TbMn4Si2 (P42/mnm), double counting: fixed, bands: r2scan, kelvin: 600, wavelength: 5000 / r²SCAN+DMFT at 600 K with a fixed double counting, paramagnetic, from the conductivity under 0.5 eV / plasma energy from the DMFT conductivity integrated up to 0.5 eV: 3.42 eV
ZrMn6Ga2Sn4 (P6/mmm), double counting: fixed, bands: r2scan, kelvin: 600, wavelength: 5000 / r²SCAN+DMFT at 600 K with a fixed double counting, paramagnetic, from the conductivity under 0.5 eV / plasma energy from the DMFT conductivity integrated up to 0.5 eV: 3.31 eV
Al5GaFe6 (Cmmm) / r²SCAN+DMFT at 600 K with a fixed double counting, paramagnetic, from the conductivity under 0.5 eV / plasma energy from the DMFT conductivity integrated up to 0.5 eV: 4.25 eV
Mn6AlGe (P4/mmm) / r²SCAN+DMFT at 600 K with a fixed double counting, paramagnetic, from the conductivity under 0.5 eV / plasma energy from the DMFT conductivity integrated up to 0.5 eV: 3.62 eV
L21 AlCrCo2 / r²SCAN+DMFT at 600 K with a fixed double counting, paramagnetic, from the conductivity under 0.5 eV / plasma energy from the DMFT conductivity integrated up to 0.5 eV: 3.68 eV
Fe6HfGe6 (P6/mmm) / r²SCAN+DMFT at 600 K with a fixed double counting, paramagnetic, from the conductivity under 0.5 eV / plasma energy from the DMFT conductivity integrated up to 0.5 eV: 3.92 eV
Al2Ga2Mn3 (C2/m) / r²SCAN+DMFT at 600 K with a fixed double counting, paramagnetic, from the conductivity under 0.5 eV / plasma energy from the DMFT conductivity integrated up to 0.5 eV: 3.47 eV
Ti4LaN6 (Cmcm) / r²SCAN+DMFT at 600 K with no U on the anions, paramagnetic, from the conductivity under 0.5 eV / plasma energy from the DMFT conductivity integrated up to 0.5 eV: 2.64 eV
Ni2Co15Ho2 (R-3m) / r²SCAN+DMFT at 600 K with a fixed double counting, paramagnetic, from the conductivity under 0.5 eV / plasma energy from the DMFT conductivity integrated up to 0.5 eV: 5.22 eV
InMnNi2 (Fm-3m), double counting: fixed, bands: r2scan, kelvin: 600, wavelength: 5000 / r²SCAN+DMFT at 600 K with a fixed double counting, paramagnetic, from the conductivity under 0.5 eV / plasma energy from the DMFT conductivity integrated up to 0.5 eV: 4.36 eV
InFe3Si2 (P6/mmm) / r²SCAN+DMFT at 600 K with a fixed double counting, paramagnetic, from the conductivity under 0.5 eV / plasma energy from the DMFT conductivity integrated up to 0.5 eV: 4.22 eV
Al4Fe3Mn2 (I4/mmm), double counting: fixed, bands: r2scan, kelvin: 600, wavelength: 5000 / r²SCAN+DMFT at 600 K with a fixed double counting, paramagnetic, from the conductivity under 0.5 eV / plasma energy from the DMFT conductivity integrated up to 0.5 eV: 4.25 eV
VTi2O4 (C2/c), double counting: following, bands: r2scan, kelvin: 600, wavelength: 633 / r²SCAN+DMFT at 600 K with no U on the anions, paramagnetic, from the conductivity under 0.5 eV (remark: as a metal, which may be false) / plasma energy from the DMFT conductivity integrated up to 0.5 eV: 2.25 eV
Ti4MgN5 (C2/m), double counting: following, bands: r2scan, kelvin: 600, wavelength: 633 / r²SCAN+DMFT at 600 K with no U on the anions, paramagnetic, from the conductivity under 0.5 eV / plasma energy from the DMFT conductivity integrated up to 0.5 eV: 4.92 eV
Ga2Fe6B (P-62m) / r²SCAN+DMFT at 600 K with a fixed double counting, paramagnetic, from the conductivity under 0.5 eV / plasma energy from the DMFT conductivity integrated up to 0.5 eV: 4.09 eV
GaFeMn (P4/nmm), double counting: fixed, bands: r2scan, kelvin: 600, wavelength: 5000 / r²SCAN+DMFT at 600 K with a fixed double counting, paramagnetic, from the conductivity under 0.5 eV / plasma energy from the DMFT conductivity integrated up to 0.5 eV: 3.65 eV